Computed values

cubic Y2O3 in Ia-3, F on O's site next to a vacancy of Y, charge -1, spin 1/2, on the Y site with 6 O at a mean 2.28 Å, about C1 symmetry, nucleus: Y with 6 O at 2.21 to 2.37 Å, 2.28 Å from the atom with the most spin by r2SCAN on HSE06 geometries (remark: this charge is never the stable one; the isotropic part lacks core polarization) → isotropic part of the ⁸⁹Y hyperfine tensor 7.76 MHz, axial component b of the ⁸⁹Y hyperfine tensor (where A∥ = a + 2b) -0.18 MHz